Computed values

| crystal | case | theory | remark | result |
|---|---|---|---|---|
| P6_3/mmc MoS2(0001) grown on P6_3mc PbI2(0001) [4H polytype] | - | r2SCAN+rVV10 with HSE06 band edges | - | VBO (MoS2 − PbI2) 1.02 eV |
| TaAl3/β-Ga2O3(-201) Schottky junction | - | r2SCAN meta-GGA | - | interfacial energy σ -2.33 J/m² |
| aluminum substituting for gallium at the Pt(311)/GaN(10-10) interface | 2.02×10¹⁴ atoms/cm² | r2SCAN meta-GGA | an idealized interface; this method failed its lab check on Si and Ge | interface segregation energy with respect to a bulk-like site in GaN -0.07 eV; ΔΦBn (doped − undoped) 0.03 eV |
| amorphous Ge0.7Si0.3O1.71N0.19/4H-SiC | - | r2SCAN with hybrid band edges | a learned potential made the glass; this method failed a lab check: barrier for electrons | conduction band offset (Ge0.7Si0.3O1.71N0.19 relative to 4H-SiC) 0.695 eV |